Simulation summary

ordered WS1.25Se0.75 in Pm (Pm configuration, 45% heteroatomic pairs) was studied in GFN1-xTB (tight binding), where its energy relative to the Pm ordering with 35% unlike pairs equals -0.566 meV/atom.